Calculations on the reaction MoCl5 → MoCl4* + Cl* at a full inhibitor layer of acetic acid (bound by AcOH → C2H3O2* + H*; 3.2 per nm²) on bare (001) face of TiSi2 in the C54 structure (Strukturbericht notation) (A = 1.57 nm², P = 10 Pa) with transition-state theory on optB88-vdW//r2SCAN+rVV10 (remark: not checked against measurements; an unconfirmed saddle; the slab has a lower form; with estimated vibrations) yield a Arrhenius activation energy of the reaction from the adsorbed state (400 °C) of 0.13 eV, a log10 of the rate constant of the reaction from the adsorbed state in s⁻¹ (400 °C) of 12.2 and a log10 of the reaction probability per collision (400 °C) of 0.0.
With ωB97M-V//ωB97X-D3(BJ), we obtain for the gas-phase dissociation ZnEt2(OH2)⁻ (in loosely held pieces) → ZnEt(OH2) + C2H5⁻ (remark: not checked against measurements; the ion is at best metastable; a dipole-bound anion wouldn't show in this basis) a dissociation energy at 0 K of 2.79 eV.
Calculations on the [-111] step on the (211) surface of Mo [#229] (Mo atom coordinated by 8 atoms within 3.25 Å, non-reconstructed (312) vicinal with single-height steps separating terraces of width 6.6 Å) with PBEsol yield an outward displacement from the bulk site (normal to the vicinal surface) of -0.19 Å, a mean change in its bond lengths from the bulk of -2.9 % and a centre of its occupied d states (relative to the Fermi level) of -2.18 eV.
With PBEsol, we obtain for rutile-structured TiO2 ((111) film, in-plane lattice parameters shifted 50% of the way to those of RuO2, space group C2/m, axes a ≤ b as in the ideal rutile cell) (remark: not checked against measurements) a lattice constant a of 4.566 Å, a lattice constant b of 4.566 Å, a lattice constant c of 2.954 Å, a volume per formula unit of 30.79 Å³ and a largest deviation of a cell angle from 90° of 0.9 degrees.
With PBEsol, we obtain for the Ag impurity on the (111) surface of Cu [#225] (Ag adatom at an fcc hollow site on the terrace, unreconstructed vicinal (557) surface, A-type steps, terrace width 12.4 Å, one Ag per 7.6 Å of step length) a height above the unrelaxed terrace of 2.00 Å and a shortest Ag-Cu distance of 2.53 Å.
Calculations on the gas-phase dissociative electron attachment e⁻ + W(CF3)F5 → W(CF3)F4⁻ + F with r2SCAN-D4//ωB97X-D3(BJ) (remark: not checked against measurements) yield a thermochemical threshold energy at 0 K of 2.04 eV.
With HSE06, we obtain for a copper dopant on a gallium site paired with the arsenic vacancy in zinc-blende GaAs [#216] (lowest-energy structure taken separately for each charge) a transition level above the valence band top at a hydrostatic volume change of -1.5% (+1/-1) of 0.459 eV, a transition level above the valence band top at a hydrostatic volume change of +1.5% (+1/-1) of 0.651 eV, a transition level above the valence band top at -2% biaxial strain in the (001) plane in the most favourable orientation (+1/-1) of 0.263 eV, a transition level above the valence band top at +2% biaxial strain in the (001) plane in the most favourable orientation (+1/-1) of 0.534 eV, a transition level above the valence band top at -1% strain under uniaxial stress along [110] in the most favourable orientation (+1/-1) of 0.435 eV and a transition level above the valence band top at +1% strain under uniaxial stress along [110] in the most favourable orientation (+1/-1) of 0.556 eV.
With DD-PBE0 on HSE06 geometries, we obtain for an iron dopant on a titanium site in rutile TiO2 (charge +2, spin 2, about Cs symmetry, nucleus: Ti with 6 O at 1.86 to 2.08 Å, 2.98 Å from the atom with the most spin) (remark: not checked against measurements) a quadrupole coupling eQVzz/h of ⁴⁷Ti of 16.4 MHz.
Calculations on an In atom (bonded to 6 O; 3.76 Å from the defect) at interstitial H (charge -1; as H on metal; nearest metals In at 1.8 Å, In at 1.9 Å, Zn at 2.2 Å, Zn at 2.9 Å and Zn at 3.2 Å) in amorphous In-Ga-Zn oxide (In:Ga:Zn = 1:1:2) with r2SCAN (remark: such values missed their lab check, which had only other elements; a learned potential made the glass; usually not the lowest form at this charge; includes a lasting rearrangement of the glass) yield a quadrupole coupling C_Q of ¹¹⁵In of 157 MHz and a field-gradient asymmetry η of 0.56.
With r2SCAN+rVV10, we obtain for tetrakis(dimethylamido)hafnium adsorbed on a full inhibitor layer of dichlorodimethylsilane (bound by SiMe2Cl2 + H* → SiC2H6Cl* + HCl; 2.6 per nm²) on amorphous Si3N4 with 4.3 NH2 and 4.3 NH per 100 Å² of surface (cell footprint 1.16 nm²) (remark: not checked against measurements; one patch of a glass that a learned potential made; the slab has a lower form) a molecular adsorption energy (negative if bound) of -0.77 eV.
With scalar-relativistic r2SCAN, we obtain for a single gas-phase pair of neutral Ne and Ag atoms (lowest-lying state found, taken as positive with the positive pole at Ag) a dipole moment (1.1 Å apart) of -6.10 D, a dipole moment (1.2 Å apart) of -4.94 D, a dipole moment (1.3 Å apart) of -4.21 D, a dipole moment (1.4 Å apart) of -3.71 D, a dipole moment (1.5 Å apart) of -3.34 D and a dipole moment (1.6 Å apart) of -3.01 D.
With RPBE ΔSCF on r2SCAN+rVV10 geometries, we obtain for a surface Ru atom (bonded to 3 H and 9 Ru, and to S of the adsorbate; 0.1 Å above the adsorbate-free surface's top heavy atom; one of 3 alike) beside adsorbed atomic S on Ru(0001), with a full layer of H in fcc hollows (coverage 0.99 per nm²) a core-level Ru 3d5/2 binding energy (from the Fermi level, calibrated to one measured line) of 279.94 eV and a core-level Ru 3d5/2 binding-energy shift (relative to the substrate's own line) of -0.06 eV.
With a collision-limit estimate on ωB97M(2)//PBE0-D3(BJ), we obtain for the gas-phase reaction SiCl3(NEtMe) → SiCl3 + NEtMe (remark: not checked against measurements) a log10 of an upper bound on the high-pressure rate constant in s⁻¹ (200 °C) of -26.0, a log10 of an upper bound on the high-pressure rate constant in s⁻¹ (300 °C) of -18.0 and a log10 of an upper bound on the high-pressure rate constant in s⁻¹ (400 °C) of -12.4.
With LDA, we obtain for Hf0.5Zr0.5O2, polar orthorhombic phase (Pca21) (one Hf16Zr16O64 quasi-random supercell as a single-domain (101) film, equibiaxial strain of 0%, Voigt axes set with 1 on the long axis and 3 on the polarization vector counted from the fluorite structure) (remark: not checked against measurements) a piezoelectric constant e33 of -1.62 C/m², a piezoelectric constant e31 of -1.23 C/m², a piezoelectric constant e32 of -1.52 C/m², a piezoelectric constant e15 of -0.17 C/m² and a piezoelectric constant e24 of 0.74 C/m².
With PBEsol, we obtain for the niobium palladium silicide NbPdSi [#62] (crystal structure from r2SCAN, cell edges b, a, c in order of increasing length) a ballistic conductance per area (across the (001) plane) of 0.414 ×10¹⁵ S/m², a ballistic conductance per area (across the (100) plane) of 0.395 ×10¹⁵ S/m², a ballistic conductance per area (across the (010) plane) of 0.395 ×10¹⁵ S/m², a ballistic conductance per area (across the (110) plane) of 0.391 ×10¹⁵ S/m², a ballistic conductance per area (across the (101) plane) of 0.414 ×10¹⁵ S/m² and a ballistic conductance per area (across the (011) plane) of 0.388 ×10¹⁵ S/m².
With r2SCAN, we obtain for an O atom (bonded to 1 In, 1 Ga and 1 Zn at 1.89 to 2.00 Å) in amorphous InGaZnO4 of low density (5.24 g/cm³) (defect-free, quenched sample 8) (remark: such values missed their lab check; a learned potential made the glass) a quadrupole coupling C_Q of ¹⁷O of 5.12 MHz and a field-gradient asymmetry η of 0.45.
With optB88-vdW//rev-vdW-DF2, we obtain for the reaction CHNH* → CH* + NH* on Si-terminated tetragonal MoSi2(112) (remark: the same calculation in rev-vdW-DF2 missed its lab check) an activation barrier from the adsorbed reactant of 0.73 eV.
With LAK on r2SCAN geometries, we obtain for a Zn atom (bonded to 4 O; 3.92 Å from the defect) at interstitial H (charge -1; as H on metal; nearest metals Zn at 1.7 Å, Zn at 1.8 Å, In at 2.1 Å, Zn at 3.1 Å and Zn at 3.7 Å) in amorphous In-Zn oxide (In:Zn = 1:2) (remark: such values missed their lab check; a learned potential made the glass; usually not the lowest form at this charge) a quadrupole coupling C_Q of ⁶⁷Zn of -11.6 MHz.
With r2SCAN+rVV10//PBE0-D3(BJ), we obtain for the gas-phase reaction CH3N(CH3)CH2CHCH2 → N(CH3)2 + CH2CHCH2 (remark: not checked against measurements) a reaction enthalpy at 298 K of 224.5 kJ/mol.
Calculations on HCN(ads) → CN(ads) + H(ads) on the W(110) surface with optB88-vdW//rev-vdW-DF2 (remark: not checked against measurements) yield a reaction energy (each species adsorbed separately) of -0.03 eV.
With rev-vdW-DF2, we obtain for Sb in place of one N atom in the top plane of the TiN(100) surface (antimony relaxes away from the ideal site) a height of Sb above the clean surface's top atoms of 1.66 Å, a displacement of Sb from the lattice site of 1.66 Å, a distance from Sb to the nearest Ti of 2.84 Å, a distance from Sb to the nearest N of 3.46 Å, a Bader charge of Sb of -0.99 e and a largest displacement of a host atom of 0.15 Å.
With HSE06, we obtain for a titanium dopant on a gallium site in zinc-blende GaP [#216] (remark: this method missed its lab check) a highest stable charge of 1 e and a lowest stable charge of -1 e.
Calculations on the polar Pca2₁ phase of HfO2 with 6.25 cat.% Co and compensating vacancies on 3.12% of O sites (0 GPa, Hf30Co2O62 quasirandom supercell, single configuration, single domain, 1-axis on the long axis, 3-axis on the polarization vector as defined from cubic fluorite) with r2SCAN (remark: not checked against measurements) yield an elastic constant C11 of 343 GPa, an elastic constant C22 of 379 GPa, an elastic constant C33 of 391 GPa, an elastic constant C23 of 126 GPa, an elastic constant C13 of 104 GPa and an elastic constant C12 of 129 GPa.
Calculations on gaseous CHBr (name: bromomethylene) with ωB97M-V//ωB97X-D3(BJ) yield a C 2p share of the extra electron's orbital in the relaxed anion of 86 %, a Br 4p share of the extra electron's orbital in the relaxed anion of 12 % and a root-mean-square radius of the extra electron's orbital in the relaxed anion of 1.5 Å.
With HSE06-D3//r2SCAN+rVV10, we obtain for H2O adsorbed on Si0.5Ge0.5(100) terminated by OH at every dimer Si and H at every dimer Ge, on alternating sides of the row (non-dissociative adsorption, θ = 0.82 nm⁻²) (remark: not checked against measurements; one random arrangement of the alloy) an adsorption energy (negative if bound) of -0.65 eV.
Calculations on the HF/α-Al2O3(0001) adsorption system (5.1 molecules nm⁻², initially clean surface) (simulation cell with a 1.37 nm² cross-section parallel to the surface) with r2SCAN+rVV10 (remark: a rebuilt layer, which a real surface needn't reach) yield a mean Bader charge before the modification (surface Al bonded to 1 F of the added atoms) of 2.56 e, a mean Bader charge after the modification (surface Al bonded to 1 F of the added atoms) of 2.59 e, a mean length of the intact back bonds to O before the modification (surface Al bonded to 1 F of the added atoms) of 1.764 Å and a mean length of the intact back bonds to O after the modification (surface Al bonded to 1 F of the added atoms) of 1.804 Å.
Calculations on the aqueous cleavage of the Si-N bond of Si(SiH3)(NH2)2-NHSiH3 (a cluster model of silicon-rich nitride) by HF2⁻ (3 further explicit waters, etchant at 1 mol/L, associative path) with LC-ωPBE-D3(BJ)/SMD//B3LYP-D4 (remark: this method missed its lab check; probably overstates the barrier, as another protonated group would leave first; ωB97M-V's Si-N barriers are far below those from measured etch rates) yield a Gibbs energy barrier at 25 °C (largest rise from the reactants or any minimum reached first) of 78.8 kJ/mol and a log10 of the Eyring rate per bond in s⁻¹ (25 °C, 1 mol/L of etchant) of -1.0.
Calculations on a regular C-C bond with added 2 H near the interface of SiO2 on the polar faces of 4H-SiC (model 4) (interface 1 (SiO2 on the silicon face, (0001), of 4H-SiC), 1.1 Å into the 4H-SiC) with HSE06 (remark: one site in one model; this method missed its lab check) yield an isotropic C-13 hyperfine coupling of the atom with the most spin (charge state -1) of 77.7 MHz.
Calculations on a surface Co atom (bonded to 9 Co, and to Mo of the adsorbate; 0.2 Å below the adsorbate-free surface's top heavy atom) beside reacted MoCl5 (split into Cl4Mo (on Co) and Cl (on Co)) on clean Co(0001) (surface coverage 1.19 nm⁻²) with PBEsol ΔSCF on r2SCAN+rVV10 geometries (remark: its lab check passed, but had no case like this; other products may be lower; about the mean of a spin-split line) yield a core-level Co 2p3/2 binding-energy shift (relative to the substrate's own line) of 0.25 eV.
With optB88-vdW//r2SCAN+rVV10, we obtain for the reaction triazole → C2H2N3* + H* (by N-H scission, opening one of the surface's Si-O bonds; triazole = 1,2,4-triazole) on amorphous SiO2 surface bearing 4.1 OH groups per nm² (cell footprint 1.45 nm²) (remark: r2SCAN+rVV10 missed its lab check on barriers; one patch of a glass that a learned potential made; the slab has a lower form) an activation barrier (from the adsorbed state) of 1.53 eV and a transition-state energy (relative to the separated reactants) of 0.20 eV.
With PBEsol, we obtain for the tetragonal polymorph of Hf0.5Zr0.5O2 (P42/nmc) with 6.25% of its cation sites taken by La and 6.25% by P (zero stress, one Hf14Zr14La2P2O64 special quasirandom structure (SQS)) (remark: not checked against measurements; the tetragonal cell is distorted, and is tetragonal only on average) a calculated band gap (counting any defect levels) of 4.03 eV.
Calculations on a full inhibitor layer of butanethiol (bound by BuSH → C4H9S* + H*) on clean a-HfO2 surface (1.19 nm² supercell, coverage of 0.8 molecules/nm²) with r2SCAN+rVV10 (remark: one more molecule would fit; one patch of a glass that a learned potential made) yield a fraction of the surface covered by the molecules' van der Waals spheres of 0.33, a diameter of the widest opening of 7.6 Å and a mean height of the molecules' top atoms above the surface of 3.4 Å.